Simulation summary

simple cubic Ge [Pm-3m], (111) surface, 4.6 Å film / DFT (PBE) (remark: doubtful) / density of states within about 0.2 eV of the Fermi level 0.437 states/eV per atom
WC-type tantalum carbide / DFT (PBE) / bulk modulus 293 GPa [expt.: TaC (Fm-3m): bulk modulus = 330 GPa]